A surface Ir atom (bonded to 9 Ir, and to O of the adsorbate; level with the adsorbate-free surface's top heavy atom) beside intact adsorbed H2O on adsorbate-free Ir (111) facet (at a coverage of 0.98/nm²) was studied in RPBE ΔSCF on r2SCAN+rVV10 geometries, where its Ir 4f7/2 binding energy (referenced to the Fermi level, calibrated to one measured line) equals 60.61 eV and its Ir 4f7/2 binding energy shift relative to the substrate peak equals -0.19 eV.